Crystal  Symmetry  Case  Method  Remark  Result
high tridymite (SiO₂)  -  under +4.5% shear between [11̄00] and [112̄0]  DFT (PBEsol)  -  E_strain 5.469 meV atom⁻¹; tangential stress 2.277 GPa
Ir2PtNiSi4  Pm  -1% biaxial strain in the (001) plane  PET-OMat-S (machine-learned potential)  -  E_strain 2.825 meV atom⁻¹; mean in-plane stress σ_∥ (positive = tensile) -3.209 GPa
GeSiN₂O  #4  +0.75% isotropic strain within the (100) plane  HSEsol  doubtful: it includes the strain energy of another functional's geometry  E_strain 4.295 meV atom⁻¹
Na3Li3CdBr8  C2/m  +1.5% biaxial strain in the (100) plane, other dimensions held  DFT (PBEsol)  -  E_strain 1.656 meV atom⁻¹; mean in-plane stress σ_∥ (positive = tensile) 0.690 GPa
CuPt-type InGaP₂  -  +3% isotropic strain within the (0001) plane  GFN1-xTB (tight binding)  -  E_strain 17.42 meV atom⁻¹; mean in-plane stress σ_∥ (positive = tensile) 3.699 GPa
InGaAsSb  #160  (101̄0) in-plane biaxial strain of +3%, no out-of-plane cell relaxation  MACE-MPA-0 (machine-learned potential)  -  E_strain 16.96 meV atom⁻¹; mean in-plane stress σ_∥ (positive = tensile) 2.844 GPa
PdAg₂Cu₃Sn₂  #6  uniaxial [100] strain of -2.4%  DFT (PBE)  doubtful  E_strain 2.045 meV atom⁻¹
SnSiGe2  P-4m2  -3% uniaxial strain along [100], other dimensions held  PET-MAD-S 1.6 (machine-learned potential)  -  E_strain 8.382 meV atom⁻¹; uniaxial stress (+ tensile, − compressive) -3.681 GPa
BiSbS3  C2  +3% biaxial strain in the (001) plane, other dimensions held  CHGNet 0.3.0 (machine-learned potential)  -  E_strain 3.546 meV atom⁻¹; mean in-plane stress σ_∥ (positive = tensile) 0.546 GPa
trigonal Te  P3221  +1.6% biaxial strain in the (0001) plane  r2SCAN+D3(BJ)  -  E_strain 1.186 meV atom⁻¹; mean in-plane stress σ_∥ (positive = tensile) 0.365 GPa
Sr2ZnWO6  P21/c  -2% biaxial strain in the (001) plane  MACE-MPA-0 (machine-learned potential)  -  E_strain 5.403 meV atom⁻¹; mean in-plane stress σ_∥ (positive = tensile) -3.388 GPa
Hf₂ZrTiO₈  #21  (001) in-plane biaxial strain of +4.5%, no out-of-plane cell relaxation  PET-OMat-S+D3(BJ) (machine-learned potential)  -  E_strain 59.91 meV atom⁻¹; mean in-plane stress σ_∥ (positive = tensile) 14.59 GPa
Sn4GeS3Te2  Cm  +4.5% uniaxial strain along [010], other dimensions held  DFT (PBEsol)  -  E_strain 12.05 meV atom⁻¹; uniaxial stress (+ tensile, − compressive) 3.317 GPa
ferroelectric LiTaO3  R3c  +1% uniaxial strain along [11-20], other dimensions held  CHGNet 0.3.0 (machine-learned potential)  -  E_strain 0.613 meV atom⁻¹; uniaxial stress (+ tensile, − compressive) 1.774 GPa
WMoSeS2Te  -  sheet, +1.6% uniaxial strain along a shortest lattice vector, other dimensions held  DFT (PBEsol)  -  E_strain 2.823 meV atom⁻¹; 2D uniaxial stress σ (positive in tension) 1.902 N/m
4H-SiC  P63mc  -1.5% biaxial strain in the (10-10) plane, other dimensions held  DFT (PBEsol)  doubtful  E_strain 9.581 meV atom⁻¹
Pb₂FeNbO₆  #123  under +1.5% shear between [001] and [100]  PET-OMat-S (machine-learned potential)  -  E_strain 0.490 meV atom⁻¹; tangential stress 0.867 GPa
MgGeN₂  #160  -1.6% isotropic strain within the (0001) plane  DFT (PBEsol)  -  E_strain 6.803 meV atom⁻¹; mean in-plane stress σ_∥ (positive = tensile) -5.684 GPa
WSiC₂  #186  (101̄0) in-plane biaxial strain of -3.6%, no out-of-plane cell relaxation  PET-MAD-S 1.6 (machine-learned potential)  -  E_strain 60.59 meV atom⁻¹; mean in-plane stress σ_∥ (positive = tensile) -25.74 GPa
Pb₂ZrTiO₆  #99  uniaxial [110] strain of -1%  CHGNet 0.3.0 (machine-learned potential)  -  E_strain -0.203 meV atom⁻¹; uniaxial stress (+ tensile, − compressive) 0.091 GPa
InGa2AlO6  Cm  +1.5% biaxial strain in the (001) plane  DFT (PBE)  -  E_strain 4.452 meV atom⁻¹; mean in-plane stress σ_∥ (positive = tensile) 4.329 GPa
YSc2InN4  I4/mmm  +2.25% uniaxial strain along [100]  PET-MAD-S 1.6 (machine-learned potential)  -  E_strain 5.093 meV atom⁻¹; uniaxial stress (+ tensile, − compressive) 5.575 GPa
Sn₂Si₃  #12  under +2.4% shear between [001] and [010]  r2SCAN meta-GGA  -  E_strain 2.493 meV atom⁻¹; tangential stress 1.314 GPa
TiIr₃O₈  #65  uniaxial strain ∥ [001]: +2%, transverse dimensions constant  SevenNet-0 (machine-learned potential)  -  E_strain 5.534 meV atom⁻¹; uniaxial stress (+ tensile, − compressive) 7.946 GPa